Ga3AlAs4 in Pmm2 by HSE06@PBE -> calculated band gap 1.51 eV; vs experiment: Ga0.75Al0.25As (alloy, F-43m): band gap = 1.81 eV (film, 300 K, direct, reflectivity)
monoclinic Ge$_2$Bi$_2$Te$_5$ in Cm, #8 by PBEsol -> calculated band gap 0.18 eV
tetragonal LaYAl$_2$O$_6$ in I$\bar{4}$2m, #121 by revPBE -> calculated band gap 3.77 eV
tetragonal Sr$_2$ZrHfO$_6$ in P4/mbm, #127 by HSE06@PBE -> calculated band gap 5.63 eV